Task: estimate the r2SCAN result for AsGaO$_{3}$Sr$_{2}$Zn (P4/nmm).
Answer: net magnetic moment μ 0.00 μ_B/atom

Task: estimate the PBEsol result for Ba$_{16}$O$_{48}$PtSr$_{7}$U$_{8}$ (I4/mmm).
Answer: net magnetic moment μ 0.00 μ_B/atom

Q: What does r2SCAN give for CuSc3O6 (P-1)?
A: The net magnetic moment μ is 0.00 μ_B/atom.

Task: estimate the r²SCAN+U result for AlAs$_{2}$FeO$_{8}$ (C2).
Answer: net magnetic moment μ 0.00 μ_B/atom

Q: What does r2SCAN give for silicon carbide (SiC) (R$\bar{3}$m)?
A: The net magnetic moment μ is 0.00 μ_B/atom.

Task: estimate the r²SCAN+U+rVV10 result for As$_{12}$H$_{14}$Mn$_{13}$O$_{38}$ (P$\bar{1}$) (remark: the magnetic order is undecided).
Answer: net magnetic moment μ 0.06 μ_B/atom

Task: estimate the LDA result for Ru$_{3}$Sn (Cmcm).
Answer: net magnetic moment μ 0.00 μ_B/atom

Task: estimate the r2SCAN result for BiC$_{6}$N$_{12}$Y$_{3}$ (R3).
Answer: net magnetic moment μ 0.00 μ_B/atom

Task: estimate the r2SCAN result for AuTa$_{2}$W (P4/nmm).
Answer: net magnetic moment μ 0.00 μ_B/atom

Task: estimate the PBEsol result for CaGeO3 perovskite (Pnma).
Answer: net magnetic moment μ 0.00 μ_B/atom

Q: What does r2SCAN give for As$_{4}$Cs$_{19}$F$_{8}$InS$_{16}$ (Amm2)?
A: The net magnetic moment μ is 0.00 μ_B/atom.

Task: estimate the r2SCAN result for Pt$_{2}$Te (P6$_{3}$/mmc).
Answer: net magnetic moment μ 0.00 μ_B/atom

Q: What does r2SCAN give for Ac$_{2}$OSn (P3$_{1}$21)?
A: The net magnetic moment μ is 0.00 μ_B/atom.

Q: What does r²SCAN+rVV10 give for As$_{2}$MgO$_{6}$ (P4$_{2}$/mnm)?
A: The net magnetic moment μ is 0.00 μ_B/atom.

Q: What does r²SCAN+rVV10 give for CuInMgTe$_{3}$ (Cm)?
A: The net magnetic moment μ is 0.00 μ_B/atom.

Task: estimate the r²SCAN+rVV10 result for AlCu$_{2}$Pt (I$\bar{4}$m2).
Answer: net magnetic moment μ 0.00 μ_B/atom

Task: estimate the HSE06+D3 result for PtMo12S24 (P3m1).
Answer: net magnetic moment μ 0.00 μ_B/atom

Task: estimate the r2SCAN result for InTa (P4/nmm).
Answer: net magnetic moment μ 0.00 μ_B/atom

Q: What does r2SCAN give for Mg$_{3}$Pd (P6$_{3}$/mmc)?
A: The net magnetic moment μ is 0.00 μ_B/atom.

Q: What does r2SCAN give for Bi$_{2}$MgSe$_{4}$ (P4$_{1}$22)?
A: The net magnetic moment μ is 0.00 μ_B/atom.

Q: What does r²SCAN+rVV10 give for BaGaLuO$_{2}$S$_{2}$ (Pnma)?
A: The net magnetic moment μ is 0.00 μ_B/atom.

Q: What does r²SCAN+rVV10 give for zirconium monochloride (ZrCl) (R$\bar{3}$m)?
A: The net magnetic moment μ is 0.00 μ_B/atom.

Q: What does r²SCAN+rVV10 give for PtInTe (Pbca)?
A: The net magnetic moment μ is 0.00 μ_B/atom.

Q: What does r2SCAN give for Co$_{3}$Ge$_{4}$Ni (R3)?
A: The net magnetic moment μ is 0.00 μ_B/atom.

Q: What does r²SCAN+rVV10 give for HgMg$_{31}$Se$_{31}$ (P4mm)?
A: The net magnetic moment μ is 0.00 μ_B/atom.

Q: What does r²SCAN+U give for CrGa$_{3}$O$_{6}$ (P$\bar{4}$m2)?
A: The net magnetic moment μ is 0.00 μ_B/atom.

Q: What does HSE06 give for Pb8Zr5Ti3O24 (Pm)?
A: The net magnetic moment μ is 0.00 μ_B/atom.

Task: estimate the r²SCAN+rVV10 result for Ge$_{4}$Hf$_{2}$ScSe$_{12}$V (P312) (remark: the magnetic order is undecided).
Answer: net magnetic moment μ 0.11 μ_B/atom

Task: estimate the r2SCAN result for Fe$_{2}$HfTi (P4/mmm).
Answer: net magnetic moment μ 0.00 μ_B/atom

Q: What does HSE06 give for MoO$_{12}$Sc$_{6}$ (R$\bar{3}$)?
A: The net magnetic moment μ is 0.00 μ_B/atom.

Q: What does r2SCAN give for AlBaSi (P6$_{3}$/mmc)?
A: The net magnetic moment μ is 0.00 μ_B/atom.

Task: estimate the r²SCAN+D4 result for rhombohedral Sb2Te3 (R-3m).
Answer: net magnetic moment μ 0.00 μ_B/atom